Calculated properties

As₄S₄ in C2/c | r2SCAN+D4 | heat of formation: -0.2 eV per atom; vs experiment: formation enthalpy -31 kJ/mol for AsS, or -0.161 eV/atom (β, 298.15 K)
FrIF in R3̄m | r2SCAN+rVV10 | heat of formation: -1.9 eV per atom
cobalt manganese oxide CoMnO₃ in R3c | r2SCAN+U | heat of formation: -1.6 eV per atom
neodymium samarium oxide NdSmO₃ in Ibca | r2SCAN | heat of formation: -3.7 eV per atom
intermetallic CaMgTl₂ in Fm3̄m | r2SCAN | heat of formation: -0.3 eV per atom
rubidium sodium oxide RbNaO in P4/nmm | r2SCAN+rVV10 | heat of formation: -1.3 eV per atom
scandium ruthenium carbide Sc₃Ru₂C₃ in Cmcm | r2SCAN | heat of formation: -0.2 eV per atom
CaAl₂O₇B₂ in R32 | HSE06 | heat of formation: -3.0 eV per atom